Computed values

When a Pb-on-Hf substitution in o-HfO2 in No. 29 is calculated with DD-RSH-CAM (remark: spin-orbit coupling matters here, and is left out), the (0/2-) CTL above the VBM is 3.87 eV and the (0/2-) CTL below the CBM is 3.24 eV.
When the complex formed by an interstitial H atom and a Hf vacancy defect in monoclinic HfZrO4 in No. 7 (ordered alloy, ground-state structure in each charge state) is calculated with DFT-r2SCAN (remark: not checked against measurements), the min eig(Pij), elastic dipole tensor, q = -3, EF − E_VBM = 0 (positive for expansion) is 3.0 eV, the elastic dipole tensor, middle principal component, q = -3, EF at VBM, positive if the defect expands the lattice is 11.1 eV and the largest elastic dipole eigenvalue at charge -3, Fermi energy at the valence-band maximum (positive if the lattice expands) is 13.7 eV.
We ran r²SCAN+rVV10 on atomic N adsorbed on Si0.5Ge0.5(100)-(2×1), with one Cl on each dimer atom (at an adsorbate coverage of 0.82 per square nanometre) (remark: one random arrangement of the alloy; a bond of the surface opens) and found that its sum of the net atomic Bader charges over the adsorbate is -2.36 e, its vacuum level shift ΔE_vac due to adsorption is -0.09 eV and its size of the Hirshfeld-partitioned spin moment on the adsorbed species is 0.04 μ_B.
We ran rev-vdW-DF2 with HSE06 band edges on an In-on-Sn substitution in tetragonal rutile SnO2 (μi = μi(pure element) for every species) (remark: not checked against measurements) and found that its formation energy (EF = Eg/2) is 2.14 eV and its preferred defect charge q with the electron chemical potential at mid-gap is -1 e.